Calculated properties

formula; symmetry; case; functional; remark; result
orthorhombic NiSi (nickel silicide); Pnma; Fe_Si center; r2SCAN + defect scattering theory; "not checked against measurements; the functionals differ widely"; "average residual resistivity per at.% over crystal directions, dilute limit 11.3 μΩ cm per at.%; dρ_0,a/dc (c → 0) 7.56 μΩ cm per at.%; residual resistivity increase per at.% of defects along [010], dilute limit 13.5 μΩ cm per at.%; c-axis residual resistivity per atomic percent in the dilute limit 12.7 μΩ cm per at.%"
NiAl; Pm-3m; Ge on Ni's site; LAK + defect scattering theory; not checked against measurements; residual resistivity per atomic percent in the dilute limit 4.51 μΩ cm per at.%
cubic Mo; Im3̄m; Pb_Mo center; r2SCAN + defect scattering theory; -; residual resistivity per atomic percent in the dilute limit 7.33 μΩ cm per at.%
Cu; Fm-3m; interstitial S; RPBE + defect scattering theory; -; residual resistivity per atomic percent in the dilute limit 9.86 μΩ cm per at.%